crystal; space group; system; method; remark; κph at T = 200 K [W m⁻¹ K⁻¹]; κph at T = 400 K [W m⁻¹ K⁻¹]; κph at T = 600 K [W m⁻¹ K⁻¹]
3C-SiC; F-43m; Zn on Si's site, neutral, 2 unpaired electrons, 1e20 defects/cm³; PBEsol (partly with r2SCAN force constants) + T-matrix and Boltzmann transport; "the same calculation in r2SCAN missed its lab check; leaves out scattering by the defect's spin or reorientation; may not be converged in the phonon mesh; rough, as its spin state depends on the k-points"; 250; 142; 103
zinc-blende gallium(III) arsenide; -; aluminum atom occupying a gallium lattice site, neutral defects at 1e20 cm⁻³; HSE06 (partly with r2SCAN force constants) + T-matrix and Boltzmann transport; the same calculation in r2SCAN missed its lab check; 61.1; 29.5; 19.0
rutile germanium oxide; P42/mnm, No. 136; hafnium atom occupying a germanium lattice site, uncharged defects at 1E20/cm3, mean over crystal directions; r2SCAN + T-matrix and Boltzmann transport; this method missed its lab check; 55.9; 28.4; 19.2
cubic aluminium arsenide; -; As vacancy, charge state +3, free-carrier scattering neglected, defect concentration 1 × 10²⁰ cm⁻³; r2SCAN + T-matrix and Boltzmann transport; "this method missed its lab check on dopants that give free carriers; the defect's scattering is probably a little low; a lower structure may have been missed; this charge state may not be the stable one"; 28.7; 18.5; 14.4
α-Al2O3; R-3c; Cl on O's site, charge +1, no free-carrier scattering, 1e20 defects/cm³, averaged over directions; HSE06 (partly with r2SCAN force constants) + T-matrix and Boltzmann transport; "the same calculation in r2SCAN missed its lab check on dopants that give free carriers; the defect's scattering is probably a little low"; 57.0; 23.1; 15.2
diamond cubic Si; Fd-3m; interstitial K, charge +1, no free-carrier scattering, 1e20 defects/cm³; HSE06 (partly with r2SCAN force constants) + T-matrix and Boltzmann transport; the same calculation in r2SCAN missed its lab check on dopants that give free carriers; 147; 72.3; 49.8
C; Fd-3m; Er on C's site, charge -1, no free-carrier scattering, 1e20 defects/cm³; r2SCAN + T-matrix and Boltzmann transport; this method missed its lab check on dopants that give free carriers; 340; 360; 343
β-Ga2O3; C2/m; C on O's site, threefold (two tetrahedral Ga neighbors) O site, neutral, C relaxed off the site, 1e20 defects/cm³, averaged over directions; PBEsol (partly with r2SCAN force constants) + T-matrix and Boltzmann transport; the same calculation in r2SCAN missed its lab check; 23.7; 11.1; 7.41
zinc-blende GeSi; F-43m; Cu on Ge's site, ordered model, charge -1, no free-carrier scattering, 1e20 defects/cm³; r2SCAN + T-matrix and Boltzmann transport; "this method missed its lab check on dopants that give free carriers; rough, as its electronic state depends on the k-points; the real, disordered material conducts heat much less well; sensitive to a small gap between the defect's levels"; 37.7; 25.2; 20.0
w-aluminium nitride; -; arsenic atom occupying a nitrogen lattice site, uncharged defects at 1E20/cm3, mean over crystal directions; PBEsol (partly with r2SCAN force constants) + T-matrix and Boltzmann transport; the same calculation in r2SCAN missed its lab check; 165; 95.8; 69.5
IGZO; R3m, No. 160; tin atom occupying a gallium lattice site, orientationally averaged, ordered configuration, 1×10²⁰ cm⁻³ defects in the +1 charge state, without scattering by free carriers; r2SCAN + T-matrix and Boltzmann transport; "this method missed its lab check on dopants that give free carriers; the defect's scattering is probably a little low; the real, disordered material conducts heat much less well"; 39.2; 16.4; 10.5
α-beryllia; -; carbon atom occupying a beryllium lattice site, q = +2, defect density 1×10²⁰ cm⁻³, without phonon-carrier scattering, orientational average; PBEsol (partly with r2SCAN force constants) + T-matrix and Boltzmann transport; "the same calculation in r2SCAN missed its lab check on dopants that give free carriers; the defect's scattering is probably a little low"; 347; 142; 97.3